Calculated properties

compound  space group  system  functional  result
calcium palladium arsenide CaPd₂As  #62  (100) surface plane  r²SCAN  work function 2.74 eV
barium hafnium oxide Ba₂HfO₄  #139  -  r²SCAN0, of the electrons alone, at long wavelengths  birefringence 0.020; refractive index 1.926